Within DFT (PBEsol), YPtPO in P4/nmm is found to have a volume of 16 Å³/atom.
Within SCAN+rVV10, trigonal Al$_3$InN$_3$As in P3m1 is found to have a volume of 14 Å³/atom.
A15 CoV$_3$ (+2% uniaxial strain along [110]) was studied in DFT (PBEsol), where its volume equals 12 Å³/atom.
orthorhombic Ti$_2$ZrS in Cmcm was studied in vdW-DF-cx, where its volume equals 16 Å³/atom.